When PbSeCl in C2/m is calculated with r2SCAN with spin–orbit coupling, the valence-band spin-splitting energy is 0.00 meV, the k-linear spin-splitting coefficient of the valence band is 0.00 eV Å, the energy separation of the spin-split conduction bands is 0.00 meV and the conduction band spin splitting parameter αc is 0.00 eV Å. We ran r2SCAN with spin–orbit coupling on the sodium hafnium oxide Na₄HfO₄ in P-1 and found that its valence-band spin-splitting energy is 0.00 meV, its k-linear spin-splitting coefficient of the valence band is 0.00 eV Å, its energy separation of the spin-split conduction bands is 0.00 meV and its conduction band spin splitting parameter αc is 0.00 eV Å.